Computed values

a-SiO2 surface with an areal OH density of 4.1 × 10¹⁴ cm⁻², reaction O-H* + O-B(OEt)2* → (O)2B(OEt)* + EtOH (later ligand exchange; following O-H* + B(OEt)3 → O-B(OEt)2* + EtOH; the grafted B is bonded to one O of the surface), 1.45 nm² cell; rev-vdW-DF2//r2SCAN+rVV10 (remark: r2SCAN+rVV10 missed its lab check on barriers; one patch of a glass that a learned potential made); activation energy: 0.91 eV; backward activation energy from the adsorbed product complex: 0.25 eV; largest energy rise from any state to any later state along the reaction coordinate, including product desorption: 1.03 eV